DFT results

Q: What does r²SCANh give for B6P5N (P-62m, No. 189) (remark: doubtful: it includes the strain energy of another functional's geometry)?
A: The E_mix (ref. BN and BP, both P63/mmc) is 159.3 meV atom⁻¹.